First-principles data

cubic YLuF6 (yttrium lutetium fluoride) (Fm-3m) | optB88-vdW | energy of mixing from LuF3 and YF3 in the Pm-3m structure: -1.599 meV/atom